First-principles data

| crystal | case | method | remark | result |
|---|---|---|---|---|
| atomic N adsorbed on amorphous SiO2 with 2.1 OSiMe3 and 2.1 OH per nm² | coverage of 0.69 nm⁻² | rev-vdW-DF2//r2SCAN+rVV10 | not checked against measurements; distant slab atoms move, so it may depend on the cell's size; one small patch, and a learned potential made the glass; the surface is metastable, as it has a lower form; at best metastable, as a reacted form is lower in r2SCAN+rVV10; a bond of the surface opens | adsorption energy (negative if bound) -1.55 eV; adsorption energy (against half a free N2 molecule) 3.61 eV |
| SiCl4 on fluorinated r-SnO2(110) with terminal and bridging F densities of 4.7 and 4.7 nm⁻² | molecularly adsorbed at 0.78 per nm² | RPA@PBEsol//r2SCAN+rVV10 | not checked against measurements; depends on the slab's thickness; at best metastable, as a reacted form is lower in r2SCAN+rVV10 | adsorption energy (negative if bound) -0.29 eV |